Simulation summary

Compound & System & Theory & Remark & Result \\
\hline
α-cristobalite SiO$_{2}$(101) with NH$_{2}$ at an areal density of 4.9 × 10¹⁴ cm⁻² & reaction N-H* + BCl3 → N-BCl2* + HCl (first ligand exchange), 1.63 nm² cell & transition-state theory on rev-vdW-DF2//r²SCAN+rVV10 & r2SCAN+rVV10 missed its lab check on barriers; the products lie above the transition state; the surface is metastable, as it has a lower form & decadic logarithm of the unimolecular rate constant (s⁻¹) for reaction of the adsorbed complex at 100 °C 4.9; decadic logarithm of the unimolecular rate constant (s⁻¹) for reaction of the adsorbed complex at 200 °C 6.6; decadic logarithm of the unimolecular rate constant (s⁻¹) for reaction of the adsorbed complex at 300 °C 7.7; decadic logarithm of the unimolecular rate constant (s⁻¹) for reaction of the adsorbed complex at 400 °C 8.5 \\
Si$_{0.5}$Ge$_{0.5}$(100)-2×1 with one H saturating the dangling bond of each dimer atom & etch step (*Ge)2(*SiH)Ge(OH) + H2O(g) + H2O(g) → (*Ge)(*SiH)Ge(OH)2 + *GeH + H2O(g) (H2O breaking the Ge-Ge back bond, with a second H2O as the proton's relay), 1.22 nm² cell & transition-state theory on HSE06-D3(BJ)//r²SCAN+rVV10 & r2SCAN+rVV10 missed its lab check on barriers; one random arrangement of the alloy & decadic logarithm of the barrier-crossing rate constant in s⁻¹ from the adsorbed state at 25 °C -20.3; decadic logarithm of the barrier-crossing rate constant in s⁻¹ from the adsorbed state at 250 °C -6.9; decadic logarithm of the barrier-crossing rate constant in s⁻¹ from the adsorbed state at 600 °C 0.2 \\
β-Si$_{3}$N$_{4}$(0001) slab with 6.0 NH$_{2}$ and 6.0 NH surface sites per nm² & reaction N-WF3(NH2)2* + NH3 → N-WF2(NH2)3* + HF (co-reactant's ligand exchange; following N-H* + WF6 → N-WF5* + HF and then N-WF5* + NH3 → N-WF4(NH2)* + HF and then N-WF4(NH2)* + NH3 → N-WF3(NH2)2* + HF; the grafted W is bonded to one N of the surface; one surface proton has also moved), 1.50 nm² cell & transition-state theory on rev-vdW-DF2//r²SCAN+rVV10 & r2SCAN+rVV10 missed its lab check on barriers; a higher saddle may lie on the way; other bonds change too; the products lie above the transition state & decadic logarithm of the unimolecular rate constant (s⁻¹) for reaction of the adsorbed complex at 100 °C 4.3; decadic logarithm of the unimolecular rate constant (s⁻¹) for reaction of the adsorbed complex at 200 °C 6.5; decadic logarithm of the unimolecular rate constant (s⁻¹) for reaction of the adsorbed complex at 300 °C 8.0; decadic logarithm of the unimolecular rate constant (s⁻¹) for reaction of the adsorbed complex at 400 °C 9.1 \\